{"formula": "orthorhombic Ag2HgSiSe4", "sg": "Pmn2_1", "xc": "r2SCANh", "onset of the high-absorption region (α ≥ 10/μm) [eV]": 2.479, "reflectivity at 589 nm [%]": 25.35, "real part of the complex refractive index at 589 nm": 2.994, "extinction coefficient at 589 nm": 0.299, "real part of the complex refractive index at 193 nm": 2.210, "extinction coefficient at 193 nm": 1.570}